Calculated properties

We ran DD-PBE0 on HSE06 geometries on the Si_Hf-W_Hf associate in HZO (HfZrO₄) (Pc, #7) (polar orthorhombic phase, Hf and Zr in alternate (001) planes, charge -1, spin 3/2, about C1 symmetry, nucleus: Zr with 7 O at 2.05 to 2.28 Å, 3.42 Å from the atom with the most spin) (remark: not checked against measurements) and found that its ⁹¹Zr nuclear quadrupole coupling constant (NQCC) is 14.2 MHz.
When an O atom (bonded to 1 In and 3 Zn; 2.85 Å from the defect) at an O vacancy holding two H (charge 0; as two H on metals; the missing O was bonded to 4 Zn; nearest metals Zn at 1.7 Å, Zn at 2.0 Å, Zn at 2.1 Å, Zn at 2.6 Å and In at 3.1 Å) in amorphous oxide of In and Zn in the atomic ratio 1:5 is calculated with HSE06 on r2SCAN geometries (remark: such values missed their lab check; a learned potential made the glass), the ¹⁷O quadrupole coupling C_Q (eQV_zz/h) is 2.07 MHz.